crystal & space group & functional & ΔH_f [eV/atom] \\
\hline
CdMgSe2 & P-4m2, #115 & HSE06+D3 & -1.04 \\
NaCuSnTe2 & Pnma & r²SCAN+rVV10 & -0.43 \\